{"compound": "tetragonal Cd2SnGeP4", "space_group": "I-4", "system": "holes", "method": "r²SCAN with spin–orbit coupling", "remark": "The undoped crystal's own electrons and holes change the coefficient by 10 μV/K or more up to 10¹⁸ per cm³ at 900 K, and the second set's often at heavier doping and lower temperature too. Those values hang on the gap, and on giving electrons and holes the same relaxation time. r2SCAN usually makes a gap too narrow. HSE06 gives these bands a gap of 1.44 eV", "thermopower at room temperature for a doping level of 1e+18 cm⁻³ [μV/K]": 447, "thermopower at room temperature for a doping level of 1e+19 cm⁻³ [μV/K]": 269, "thermopower at room temperature for a doping level of 1e+20 cm⁻³ [μV/K]": 137, "thermopower at room temperature for a doping level of 1e+21 cm⁻³ [μV/K]": 51}